Simulation summary

We ran r2SCAN on the complex formed by C at a substitutional site and Zn at a substitutional site (CSi–ZnSi) in diamond cubic silicon [Fd-3m, No. 227] (charge -1, Cs but nearly C3v symmetry, local vibrational mode: the highest of 3) and found that its fractional contribution of the defect's carbon atom to the kinetic energy of the mode is 0.81, its fraction of the mode's kinetic energy on a Si atom 1.94 Å from the defect's C atom (largest fraction among 3 such atoms) is 0.12, its mode KE fraction on one Si at 1.94 Å from defect C (2nd highest of 3 values) is 0.04, its fraction of the mode's kinetic energy on a Si atom 1.94 Å from the defect's C atom (3rd largest fraction among 3 such atoms) is 0.03 and its displacement angle θ relative to ⟨111⟩ (defect C) is 19 deg.
We ran r2SCAN on interstitial N next to interstitial O in 4H-SiC [P63mc] (4H polytype, charge +1, Cs symmetry, local vibrational mode: the 4th highest of 5 found about its light atoms) (remark: may lie within the host's longitudinal optical band) and found that its fractional contribution of the defect's nitrogen atom to the kinetic energy of the mode is 0.03 and its squared amplitude of the normalized mass-weighted eigenvector on a C atom 1.44 Å from the defect N is 0.03.